| Formula | Space group | experimental value | Theory | Remark | Formation enthalpy [eV/atom] |
|---|---|---|---|---|---|
| Mg4RuCu3 | P4/mmm | - | LAK | doubtful: it includes the strain energy of another functional's geometry | -0.06 |
| Mg<sub>2</sub>GaN | R-3m | - | RPA@r²SCAN | - | -0.49 |
| AgInSe<sub>2</sub> | P1 | AgInSe2 (I-42d): formation enthalpy -241.8 kJ/mol, or -0.6265 eV/atom | PBEsol | - | -0.33 |
| MoCr<sub>4</sub>In | F-43m | - | r2SCAN | - | 0.32 |
| Li<sub>4</sub>Ag<sub>3</sub> | I4/mmm | - | PBEsol | - | -0.17 |
| C<sub>2</sub>H<sub>6</sub>Br<sub>5</sub>SeTa | Cmc2<sub>1</sub> | - | PET-OMat-S+D3(BJ) (machine-learned potential) | - | -0.61 |
| Rh<sub>3</sub>Ni<sub>3</sub>Cu<sub>2</sub>Al<sub>8</sub> | P4/mmm | - | SCAN | doubtful: it includes the strain energy of another functional's geometry | -0.85 |
| Zr4CoSe8 | C2/m | - | HSE06 | doubtful: it includes the strain energy of another functional's geometry | -1.45 |